First-principles data

Task: estimate the r2SCAN+U result for NiTcF6 in P21/c.
Answer: total magnetic moment per atom 0.12 μ_B/atom

Task: estimate the r2SCAN0 result for MgHfF6 in P312, trigonal.
Answer: total magnetic moment per atom 0.00 μ_B/atom

Task: estimate the DFT-PBE result for Ba2BiO in I4/m, tetragonal.
Answer: total magnetic moment per atom 0.00 μ_B/atom

Q: What does r2SCANh give for KAlSe2 in C2/c, monoclinic?
A: The total magnetic moment per atom is 0.00 μ_B/atom.

Q: What does DFT (r2SCAN) give for ScFe2Ga in I4/mmm, tetragonal?
A: The total magnetic moment per atom is 0.00 μ_B/atom.

Task: estimate the r2SCAN+D4 result for RhTeCl in P63mc, hexagonal.
Answer: total magnetic moment per atom 0.00 μ_B/atom

Task: estimate the DFT (r2SCAN) result for SrCeSc2O6 in Pmc21.
Answer: total magnetic moment per atom 0.00 μ_B/atom

Q: What does DFT (r2SCAN) give for Zr4IrBi2 in I4/mcm, tetragonal?
A: The total magnetic moment per atom is 0.00 μ_B/atom.

Q: What does r2SCAN+rVV10 give for Cu2O3 in P21/m?
A: The total magnetic moment per atom is 0.00 μ_B/atom.

Q: What does DFT (r2SCAN) give for YThPt2 in Amm2, orthorhombic?
A: The total magnetic moment per atom is 0.00 μ_B/atom.

Q: What does DFT (r2SCAN) give for Mn6Be7 in R-3m, rhombohedral?
A: The total magnetic moment per atom is 0.00 μ_B/atom.

Task: estimate the DFT (r2SCAN) result for Li3Co4MnO8 in P-1 (remark: the magnetic order is undecided).
Answer: total magnetic moment per atom 0.38 μ_B/atom

Task: estimate the PBE+U result for Sr2CrRuO6 in Cmc21, orthorhombic.
Answer: total magnetic moment per atom 0.00 μ_B/atom

Task: estimate the r2SCAN+rVV10 result for K2NaP in P63/mmc, hexagonal.
Answer: total magnetic moment per atom 0.00 μ_B/atom

Q: What does DFT (r2SCAN) give for Pt3Tl in Pm-3m, cubic?
A: The total magnetic moment per atom is 0.00 μ_B/atom.

Q: What does r2SCAN+rVV10 give for Pd2InTe4 in C2/m, monoclinic?
A: The total magnetic moment per atom is 0.00 μ_B/atom.

Task: estimate the r2SCAN+U result for FeVO4 (iron vanadate) in P31c, trigonal.
Answer: total magnetic moment per atom 0.00 μ_B/atom

Task: estimate the DFT-PBE result for NbFe3B2 in P6/mmm, hexagonal.
Answer: total magnetic moment per atom 0.45 μ_B/atom

Q: What does PBE0 give for RbSbF6 (rubidium hexafluoroantimonate) in R-3, rhombohedral?
A: The total magnetic moment per atom is 0.00 μ_B/atom.

Q: What does DFT (r2SCAN) give for Cu7O8 in Cmmm, orthorhombic?
A: The total magnetic moment per atom is 0.00 μ_B/atom.

Q: What does DFT (r2SCAN) give for Rb3CuCl5 in C2/c (remark: the magnetic order is undecided)?
A: The total magnetic moment per atom is 0.11 μ_B/atom.

Q: What does DFT-PBE give for Ba4SrPtTl2 in Fmmm, orthorhombic?
A: The total magnetic moment per atom is 0.00 μ_B/atom.

Task: estimate the DFT-PBEsol result for AgBS3 in P21/c, monoclinic.
Answer: total magnetic moment per atom 0.00 μ_B/atom

Q: What does DFT (r2SCAN) give for NaCu3Fe4O12 in Im-3, cubic?
A: The total magnetic moment per atom is 0.61 μ_B/atom.